Computed values

- amorphous InGaZnO4 of low density (5.53 g/cm³), O atom (bonded to 1 In, 1 Ga and 2 Zn; 3.47 Å from the defect) at interstitial H (charge +1; as a hydroxyl; nearest metals Zn at 2.4 Å, Zn at 2.5 Å, Zn at 2.7 Å, In at 3.1 Å and Ga at 3.4 Å): r2SCAN meta-GGA (remark: not checked against measurements; a learned potential made the glass; includes a lasting rearrangement of the glass; without the cell's charged background, about 0.2 eV higher per unit of positive charge; with the core hole its sign may differ) initial-state contribution to the O 1s binding energy shift from the average over O atoms in the defect-free film 0.36 eV, initial-state O 1s core-level binding energy shift relative to the same atom in the defect-free structure 0.09 eV